## In2Zn3O6 (R3m)
PET-OMAD-S (machine-learned potential) results
remark: without LO-TO splitting
top zone-centre optical mode: 707 cm-1

## AgScS2 (P3m1)
SevenNet-0 (machine-learned potential) results
K0: 62 GPa

## HgCd2S2Te (P3m1)
PET-OMat-S (machine-learned potential) results
remark: without LO-TO splitting
top zone-centre optical mode: 272 cm-1

## PdRhIn2 (P4/mmm)
DFT (PBEsol) results
ΔHf: -0.47 eV per atom

## Ba4SrO5 (I4/m)
DFT (r2SCAN) results
a: 8.649 Å
unit-cell parameter c: 5.472 Å
volumetric mass density: 5.817 g/cm3
mean NN distance: 2.665 Å
shortest O–X distance (X in the first shell): 2.610 Å
longest O bond length in the first coordination shell: 2.879 Å

## Cd2Zn2STe3 (C2)
Stillinger-Weber (force field) results
transverse acoustic velocity vT in polycrystalline form: 2.101 km s⁻¹
Debye temperature derived from elastic moduli: 228.8 K

## Sc2BaKO6 (P4/mmm)
MACE-MPA-0 (machine-learned potential) results
Voigt–Reuss–Hill shear modulus: 34.50 GPa
VRH Young's modulus: 93.18 GPa
Poisson's ratio (Hill): 0.350
longitudinal acoustic velocity (polycrystalline average): 6.111 km s⁻¹
transverse acoustic velocity vT in polycrystalline form: 2.932 km s⁻¹
Debye temperature derived from elastic moduli: 398.0 K

## AlZnCuPd (P4mm)
hybrid DFT (HSE06) results
calculated band gap: 0.00 eV

## POF (P21)
DD-RSH-CAM results
calculated minimum direct band gap: 7.602 eV

## ZnMgS2 (I-42d)
PET-OMat-S (machine-learned potential) results
ΔHf: -1.11 eV per atom

## BaSr2CaSeS3 (Pm)
PET-OMat-S (machine-learned potential) results
transverse acoustic velocity vT in polycrystalline form: 2.776 km s⁻¹
Debye temperature derived from elastic moduli: 297.7 K

## Sr3BaAsGe3 (Pmm2)
DFT (r2SCAN) results
average DOS within approximately ±0.2 eV of the Fermi level: 0.506 states/eV per atom

## MgRb2CsCl5 (Immm), on the lattice of CsRb2MgBr5
DFT (r2SCAN) results
calculated minimum direct band gap: 4.847 eV

## cesium metatantalate (R-3)
MACE-MPA-0 (machine-learned potential) results
K0: 48 GPa

## CsBeSb (P-6m2)
AM05 results
K0: 29 GPa

## Mg3BeTe3S (Cm)
DFT (PBEsol) results
calculated band gap: 2.05 eV